DFT results

the gas-phase dissociative ionization e⁻ + GeCl2(OH)2 → GeCl(OH)2 + Cl⁺ + 2 e⁻; CCSD(T)//ωB97X-D3(BJ) (remark: not checked against measurements); thermochemical threshold energy at 0 K: 16.95 eV
clean Ru(0001), (1,3-cyclohexadiene)(p-cymene)ruthenium adsorbed on a full inhibitor layer of butanethiol (bound by BuSH → C4H9S* + ½ H2; 5.7 per nm²), 1.57 nm² cell; r2SCAN+rVV10; shortest distance from the molecule's C to an inhibitor's H: 2.61 Å; height of the precursor's Ru above the undisturbed layer's top heavy atom: 3.8 Å; net Bader charge of the adsorbed molecule: 0.01 e
InGaZnO4 in P2/m, P on O's site, Ga and Zn ordered in rows, charge +1, on the O site with 2 Ga at 1.90 Å and 2 Zn at 1.99 to 2.34 Å, atom: P with 1 O at 1.71 Å, 1 Zn at 2.15 Å and 2 Ga at 2.28 Å, part of the defect; PBEsol ΔSCF on r2SCAN geometries (remark: such values missed their lab check, which had only other elements); core-level P 2p binding-energy shift (relative to P on O's site at charge -1): 2.66 eV
F-43m SiGe containing 8.7×10²⁰ cm⁻³ of P_Si defects (3.7% of Si sites), ordered alloy, periodic array of neutral dopants, at the undoped r2SCAN lattice, no spin-orbit coupling; TASK on r2SCAN geometries (remark: the same calculation in HSE06 missed its lab check); optical effective mass of the electrons: 0.379 m_e; unscreened plasma energy: 1.78 eV
fragmentation of Ta(CH3C(CH2)CH3)I4 into TaI4 and CH3C(CH2)CH3 (all adsorbed) on the aluminum-terminated (110) facet of Al3Ta; harmonic transition-state theory on optB88-vdW//rev-vdW-DF2 (remark: the same calculation in rev-vdW-DF2 missed its lab check on barriers; close to its periodic image, so may depend on the cell's size); log10 of the forward rate constant in s⁻¹ (200 °C): 10.7; log10 of the forward rate constant in s⁻¹ (300 °C): 11.1; log10 of the forward rate constant in s⁻¹ (400 °C): 11.4; log10 of the backward rate constant in s⁻¹ (300 °C, per site at unit coverages): -0.2
a-In-Ga-Zn-O (In:Ga:Zn = 3:1:1) containing an H_i defect, 168-atom sample no. 1, Fermi level at the conduction band minimum, against ½H2; DD-PBE0 (remark: a learned potential made the glass; not checked against measurements; includes a lasting rearrangement of the glass); formation energy at the most stable site (charge -1, as a hydroxyl beside two trapped electrons): -0.33 eV
reaction Mo(C6H6)2* + O* → Mo(C6H6)* + cyclo[CH(O)CHCHCHCHCH]* on Mo(110) precovered with 9.1 O per nm², 1.75 nm² cell; r2SCAN+rVV10//rev-vdW-DF2 (remark: the same calculation in rev-vdW-DF2 missed its lab check on clean surfaces' barriers; the barrier may be far too high, as the path may not begin at the reactant's lowest pose; a lower path, on which other bonds change too, may exist; DFT didn't follow the whole path); activation barrier from the separately adsorbed reactants: 1.69 eV
cubic ZnTe in No. 216, intrinsic-type stacking fault on the (111) plane, under 2% tensile biaxial strain in the plane; LDA on r2SCAN geometries; step in an electron's potential energy across the fault (going towards the cation face): -0.019 eV
beta-Ga2O3 in No. 12, molybdenum on the gallium site, on the 4i site with 4 O neighbours at a mean 1.85 Å; DD-RSH-CAM (remark: less sure for a partly filled d or f shell; the host's gap may be too wide); transition level above valence band (+3/+2): 2.53 eV; transition level below conduction band (+3/+2): 3.21 eV; transition level above valence band (+2/+1): 3.45 eV; transition level below conduction band (+2/+1): 2.29 eV; transition level above valence band (+1/0): 5.38 eV; transition level below conduction band (+1/0): 0.37 eV
amorphous SiO2 with 4.1 OH per nm², etch step (*O)SiF3 + SF4(g) → *OSF3 + SiF4(g) (SF4 breaking the last Si-O back bond; once the site has reacted with 2 HF), at the Si that starts bonded to F at 1.56, F at 1.57, F at 1.57 and O at 1.60 Å, whose 1.60 Å bond breaks, 1.45 nm² cell; HSE06-D3(BJ)//r2SCAN+rVV10 with a ωB97M-V cluster correction (remark: not checked against measurements; one patch of a glass that a learned potential made; one site of one small amorphous model; the surface is metastable, as it has a lower form); adsorption energy before reaction (negative if bound): -0.43 eV; reaction energy (from the separated reactants to the separated products): 0.39 eV; reaction energy (from the separated reactants to the adsorbed products, before desorption): -0.02 eV
clean Cu(111) compared with amorphous SiO2 with an OH density of 4.1 nm⁻², initial uptake of Hf(NO3)4 after the inhibitor acetylacetone (enol) (100 Pa; a full layer wherever it stays), precursor at 10 Pa; transition-state theory on optB88-vdW//r2SCAN+rVV10 (no better than guessing on published processes) (remark: r2SCAN+rVV10 missed its lab check on sticking probabilities; first steps on ideal surfaces, not a film's selectivity; one patch of a glass that a learned potential made; the limits are for a further step that takes 1 s or no time; the slab has a lower form; this approach missed its lab check on selectivity; uptake on Cu(111) may be too high); lower limit of log10 of the uptake rate on Cu(111) over that on SiO2 (150 °C): 0.0; upper limit of log10 of the uptake rate on Cu(111) over that on SiO2 (150 °C): 1.5
monoclinic HfO2 in No. 14, complex of interstitial hydrogen and a vacant hafnium site, charge -1, at a 3-fold site of O, C1 symmetry, local vibrational mode: the highest of 3, mainly a stretch of O-H; PBEsol at r2SCAN's lattice (remark: the structure may be metastable in r2SCAN; the structure changed as it relaxed); harmonic wavenumber: 3474 cm-1
cubic Rh in No. 225, V_Rh at the coherent (111) twin interface; DFT-r2SCAN (remark: not checked against measurements); segregation energy (on the site nearest the fault plane, negative if bound): -0.138 eV
initially bare Si(100), with buckled dimers (p(2×2)), after adsorbing 8.5 Cl per nm², 1.18 nm² cell; HSE06//r2SCAN+rVV10 (remark: a rebuilt layer, which a real surface needn't reach; r2SCAN+rVV10 missed its lab check on level shifts); shift of the vacuum level from the unmodified surface (against the potential deep in the slab): 0.71 eV
[Ru(C3H6NO2)(H2O)4]2+ in water, octahedral, doublet, ligand bound by 1 amine N and 1 carboxyl O; ligand, in any protonation state: L-alaninate; B3LYP-D4/C-PCM with 12 explicit outer waters; mean bond length from Ru to the ligand's carboxyl O: 1.983 Å; mean bond length from Ru to the ligand's amine N: 2.072 Å; mean bond length from Ru to water: 2.065 Å; number of hydrogen bonds donated to the outer waters: 8; number of hydrogen bonds accepted from the outer waters: 2
polar orthorhombic (Pca21) Hf0.5Zr0.5O2 with Gd on 12.5% of the cation sites and compensating vacancies on 3.12% of the O sites, (001) film at -2% biaxial strain, one quasi-random Hf14Zr14Gd4O62 cell; DFT-PBEsol (remark: not checked against measurements); lattice constant a: 5.152 Å; lattice constant b: 4.979 Å; lattice constant c: 5.201 Å
amorphous In-Zn-O with In:Zn = 1:3, Zn atom (bonded to 4 O; 2.77 Å from the defect) at interstitial H (charge -1; as H on metal; nearest metals Zn at 1.7 Å, Zn at 1.7 Å, Zn at 2.5 Å, Zn at 2.7 Å and Zn at 2.8 Å); HSE06 on r2SCAN geometries (remark: such values missed their lab check; a learned potential made the glass; usually not the lowest form at this charge); quadrupole coupling C_Q of ⁶⁷Zn: 31.2 MHz
clean TiN(100), dicarbonyl(methylcyclopentadienyl)(nitrosyl)molybdenum adsorbed on a full inhibitor layer of acetic acid (bound by AcOH → C2H3O2* + ½ H2; 5.6 per nm²), 1.78 nm² cell; r2SCAN+rVV10 (remark: not checked against measurements); molecular adsorption energy (negative if bound): -0.51 eV
missing oxygen atom in amorphous In-Ga-Zn oxide with In, Ga and Zn in the atomic ratio 4:1:1, 174-atom sample no. 4; DFT-r2SCAN (remark: a learned potential made the glass; not checked against measurements; corrected for the glass's own relaxation); long-range migration barrier from the deepest site (charge +2): 1.29 eV
amorphous Ga-Zn-O with Ga:Zn = 2:1, Zn atom (neighbours O at 1.92, 1.93, 1.95 and 2.23 Å; nearest metal Ga at 2.93 Å; 3.97 Å from the defect) at an O vacancy (charge +1; the missing O was bonded to 3 Ga; nearest metals Ga at 1.5 Å, Ga at 2.0 Å, Ga at 2.9 Å, Zn at 3.4 Å and Ga at 3.5 Å); HSE06 on r2SCAN geometries (remark: a learned potential made the glass; this form is never the stable one in HSE06); net s spin on the atom (in its PAW sphere): 0.002 electrons; net p spin on the atom (in its PAW sphere): 0.001 electrons; net d spin on the atom (in its PAW sphere): 0.001 electrons
CH3C(ads) → CH2C(ads) + H(ads) on NiAl(110) with mixed Al/Ni termination; r2SCAN+rVV10//rev-vdW-DF2 (remark: the same calculation in rev-vdW-DF2 missed its lab check); activation barrier from the adsorbed reactant: 0.77 eV
aqueous conversion of [GeF(OH)3(H2O)] (trigonal bipyramidal, singlet) to [GeF(OH)3] (tetrahedral, singlet), balanced by liquid water; PBE0-D3(BJ)/SMD//B3LYP-D4 with no outer waters (remark: not checked against measurements); standard Gibbs energy change at 25 °C: -10.4 kJ/mol
gas-phase dissociative ionization e⁻ + HfCpH2 → HfH2 + Cp⁺ + 2 e⁻; CCSD(T)//ωB97X-D3(BJ) (remark: not checked against measurements); thermochemical threshold energy at 0 K: 13.19 eV
B4 ZnO, complex of nitrogen on the oxygen site and nitrogen on the oxygen site, charge +1, spin 1/2, about C1 symmetry, nucleus: N with 1 N at 1.18 Å and 2 Zn at 2.10 to 2.16 Å, part of the defect and with the most spin; r2SCAN on HSE06 geometries (remark: this charge is never the stable one; in a test radical the isotropic part was over 25% off the all-electron value); isotropic ¹⁴N hyperfine coupling a: 20.5 MHz; axial ¹⁴N hyperfine coupling b (A∥ = a + 2b): 24.7 MHz
an extra Cu atom in amorphous Zn2SiO4, charge +2, Fermi level at mid-gap, mean over cells' lowest sites; DFT-r2SCAN (remark: not checked against measurements; a learned potential made the glass); solution energy (against bulk Cu): 0.64 eV; solution energy (against a free Cu atom): -3.26 eV
a Pt vacancy in a stack of monoclinic HfO2(010) between Pt(111) electrodes, in the electrode's outer plane at interface 1, at a site bonded to 1 O + 9 Pt, 9.4×10¹³ per cm²; DFT-HSE06 (remark: one site in one model; run without spin; a hybrid's energy for a metal is a doubtful reference; not checked against measurements); formation energy at the electrode's Fermi level (against fcc Pt): 1.41 eV
an isolated pair of neutral Br and Ag atoms, lowest electronic state found, relative to the separate atoms; scalar-relativistic Hartree-Fock (remark: not checked against measurements); interaction energy (2.2 Å apart): -1.484 eV
hexagonal CaCdGe in No. 189, r2SCAN structure; HSE06 + Boltzmann transport with a constant mean free path (remark: not checked against measurements; its Fermi surface is small, so slight doping could change this greatly; this method found a gap on its coarse mesh, which may be false); transverse orbital magnetoresistance Δρ/ρ (averaged over three axes, with field times mean free path at 100 T nm): 5.2 %; transverse orbital magnetoresistance Δρ/ρ (averaged over three axes, with field times mean free path at 1000 T nm): 310 %; longitudinal orbital magnetoresistance Δρ/ρ (averaged over three axes, with field times mean free path at 100 T nm): 1.4 %; longitudinal orbital magnetoresistance Δρ/ρ (averaged over three axes, with field times mean free path at 1000 T nm): 16 %
reaction CuCl* + Si* → Cu* + SiCl* on Cu(111); rev-vdW-DF2 (remark: the saddle is only one stage's, and another may be higher; DFT didn't follow the whole path); Cu-Cl distance in the transition state (breaking bond): 2.12 Å; Cl-Si distance in the transition state (forming bond): 3.09 Å; magnitude of the transition state's imaginary frequency (rigid slab): 53 cm-1; net Bader charge on the adsorbate in the transition state: 0.15 e; zero-point correction to the forward barrier: -0.01 eV
amorphous Al2O3 with 7.2 OH per 100 Å² of surface, reaction O-H* + RuCpEt(CO)2 → O-Ru(C5H5)(CO)2* + C2H6 (RuCpEt(CO)2 = dicarbonyl(cyclopentadienyl)(ethyl)ruthenium), 1.11 nm² cell, gas at 10 Pa; transition-state theory on rev-vdW-DF2//r2SCAN+rVV10 (remark: this method missed its lab check on sticking probabilities; includes a surface proton's move; one patch of a glass that a learned potential made; the saddle may be that of another motion; the slab has a lower form; with estimated vibrations); log10 of the net rate per site in s⁻¹, ignoring competing reactions (150 °C): -12.4; log10 of the net rate per site in s⁻¹, ignoring competing reactions (250 °C): -10.4; log10 of the net rate per site in s⁻¹, ignoring competing reactions (350 °C): -9.0; log10 of the net rate per site in s⁻¹, ignoring competing reactions (450 °C): -8.0
gas-phase reaction InEt → InH + C2H4; transition-state theory on CCSD(T)//PBE0-D3(BJ) (remark: not checked against measurements); log10 of the high-pressure rate constant in s⁻¹ (200 °C): 1.0; log10 of the high-pressure rate constant in s⁻¹ (300 °C): 3.1; log10 of the high-pressure rate constant in s⁻¹ (400 °C): 4.6
adsorbate-free, SrO-terminated (001) slab of tetragonal SrTiO3, etch step Br2(g) → Br (on 1 O and 2 Sr) + Br (on 2 Sr) (Br2 breaking its Br-Br bond), 1.21 nm² cell; RPBE//r2SCAN+rVV10 (remark: not checked against measurements); activation barrier (from the start of the path): 0.00 eV; transition-state energy (relative to the separated reactants): -1.20 eV; reverse barrier: 0.13 eV; overall barrier (largest rise from any state to a later one): 0.00 eV